Within HSE, a (100)-oriented Ti2W2CN surface (No. 119) (thickness t = 4.2 Å) is found to have a work function of 3.92 eV.

Within r²SCAN, a (100)-oriented film of RuRh3 (approximately 8 Å thick) is found to have a work function of 5.12 eV.

Within GGA-PBEsol, a (100)-oriented film of MgAg2Cu (~10 Å slab cut parallel to {110} of the tetragonal parent structure, with Cd occupying the outermost Ag sites) is found to have a work function of 4.06 eV.

a (10-11)-oriented Mg4Pt2Ag surface (No. 166) (thickness t = 11.5 Å) was studied in TM, where its work function equals 3.55 eV.

a (010)-oriented ScPd6Ga2 surface (No. 12) (thickness t = 6.7 Å) was studied in r²SCAN, where its work function equals 4.45 eV.

Within r2SCAN+D3(BJ), a free-standing 2D crystal of TaPdNiTe3 (No. 11) (thickness 1 layer) is found to have a work function of 4.67 eV.

Within LDA, a (110)-oriented Hf2MoPd surface (No. 225) (thickness t = 11.5 Å) is found to have a work function of 4.50 eV.

The (110) surface of MoIr3Al2 (P4/mmm) (10.2 Å film) was studied in vdW-DF3-opt1, where its work function equals 5.03 eV.